Computed values

HgMgSeTe in Pmm2, on the lattice of CdHgSeTe | HSE06 | computed smallest direct gap: 0.990 eV
C5Si4Ta in P3m1 | PET-OMat-S (machine-learned potential) | bulk modulus: 200 GPa
InTe (indium(II) telluride), sheet, +2% biaxial strain in its plane | LDA | electron affinity: 4.26 eV
InAlN2 in P-6m2 | MACE-MPA-0 (machine-learned potential) | volume: 13.0 Å³ per atom
TiNbCSi in R3m | PBEsol | lattice constant a: 3.049 Å | lattice constant c: 19.84 Å | density: 5.640 g/cm³ | mean distance to the nearest neighbour: 2.271 Å
CdS4Zn3 in P3m1 | PBEsol | electron effective mass: 0.16 electron masses
MnCl2 (manganese dichloride) in C2/m, +2.25% shear strain between [100] and [010] | LDA | largest spin moment on one atom: 4.305 μB
HfNbS4, sheet, +2% biaxial strain in its plane | PBE | mean distance to the nearest neighbour: 2.517 Å | height between the outermost atoms: 2.956 Å | shortest distance from Nb to its first shell of neighbours: 2.505 Å | longest distance from Nb to its first shell of neighbours: 2.515 Å